First-principles data

According to optB88-vdW//rev-vdW-DF2, HCOOH* to HCO* + OH* conversion on an acac-precovered Rh(111) surface (1.9 acac per nm²) (1.57 nm² cell, acac: acetylacetonate) (remark: the same calculation in rev-vdW-DF2 missed its lab check on clean surfaces' barriers; any barrier to entering the layer is left out) has an energy of the transition state relative to the gas-phase reactant of -0.52 eV.